Calculated properties

With G0W0@ωB97X-D3(BJ)//ωB97X-D3(BJ), we obtain for gaseous WCl5(NEtMe) (name: pentachloro(ethylmethylamido)tungsten) (remark: not checked against measurements) an E$_{B}$ of occupied level 25 (numbered from the HOMO, degenerate levels grouped) of 28.9 eV.
Calculations on MoS$_{2}$ (2H polytype, P63/mmc) containing 5.8×10²⁰ Re atoms per cm³ on 3.12% of its Mo lattice sites (bulk layered crystal, periodic array of neutral dopants, at the undoped r2SCAN+rVV10 lattice, no spin-orbit coupling) with TASK on r²SCAN+rVV10 geometries (remark: the same calculation in HSE06 missed its lab check; the band edge that is followed isn't the host's outermost in this method) yield a calculated shift in bandgap energy from the undoped to the doped crystal (host-like band edges) of -0.009 eV.